Calculated properties

We ran DFT-r2SCAN on YGa2Sb in No. 123 and found that its stiffness matrix element C11 is 105 GPa, its stiffness matrix element C12 is 55.1 GPa, its stiffness matrix element C13 is 43.8 GPa, its stiffness matrix element C33 is 103 GPa, its stiffness matrix element C44 is 43.8 GPa and its stiffness matrix element C66 is 31.9 GPa.